First-principles data

With r²SCAN ΔSCF on HSE06 geometries, we obtain for an O atom (bonded to 3 Hf at 2.03 to 2.14 Å; 2.8 Å from the defect's centre; 7.2 Å into the amorphous HfO2 from the interface) at an O vacancy (charge 0; 6.6 Å into the amorphous HfO2 from the interface) in a stack of (001)Si/HfO2 structure (remark: atoms' shifts narrowly missed their lab check; one small model of the interface) an O 1s BE shift vs. the same atom without the defect of -0.06 eV.
With r²SCAN ΔSCF on HSE06 geometries, we obtain for an O atom (bonded to 2 Si at 1.63 to 1.64 Å with an angle of 125°; 2.5 Å from the defect's centre; 1.1 Å into the amorphous SiO2 from the interface) at interstitial H (charge +1; 1.4 Å into the Si0.75Ge0.25 from the interface) in a stack of SiO2/Si0.75Ge0.25(110) strained to Si (remark: atoms' shifts narrowly missed their lab check; one small model of the interface) an O 1s binding energy shift relative to the average inside the defect-free amorphous SiO2 of -0.38 eV.
Calculations on a hydroxyl's O at interstitial H (charge -1; with two electrons trapped on metals) in amorphous In-Zn oxide (In:Zn = 5:1) with LAK ΔSCF on r²SCAN geometries (remark: a learned potential made the glass; without the cell's charged background, about 0.2 eV higher per unit of positive charge; most sites may ionize in a larger cell; some sites aren't minima in HSE06; most sites include a lasting rearrangement of the glass; most sites are probably less stable than at charge +1) yield a mean O 1s core-level binding-energy shift over 29 sites (relative to the O mean in the defect-free film) of 1.24 eV, a lowest O 1s core-level shift among 29 sites, relative to the mean O 1s binding energy of the defect-free film of 0.36 eV, a highest of 29 site-resolved oxygen 1s binding-energy shifts, with the oxygen mean in the defect-free film taken as zero of 2.13 eV, a site-averaged oxygen 1s core-electron binding energy shift (ΔCEBE) for the 7 sites bonded to 2 indium and 1 zinc atoms, relative to the oxygen mean in the defect-free film of 1.21 eV, an average O 1s binding energy shift of the 12 O atoms coordinated by 3 In, with respect to the O average in the defect-free film of 1.47 eV and a site-averaged oxygen 1s core-electron binding energy shift (ΔCEBE) for the 4 sites bonded to 1 indium and 1 zinc atoms, relative to the oxygen mean in the defect-free film of 1.09 eV.
With HSE06 ΔSCF on r²SCAN geometries, we obtain for an O atom (of a hydroxyl; neighbours Zn at 1.99 Å (which has 4 O), Zn at 2.03 Å (4 O), Zn at 2.31 Å (5 O); H at 0.966 Å; 0.97 Å from the defect) at an O vacancy holding two H (charge +2; as one H on metal and a hydroxyl; the missing O was bonded to 4 Zn; nearest metals Zn at 1.9 Å, Zn at 1.9 Å, Zn at 2.3 Å, Zn at 2.9 Å and Zn at 3.1 Å) in amorphous Ga-Zn-O with Ga:Zn = 1:5 (remark: a learned potential made the glass; without the cell's charged background, about 0.2 eV higher per unit of positive charge) an O 1s core-level binding energy shift relative to the O average in the defect-free film of 1.40 eV.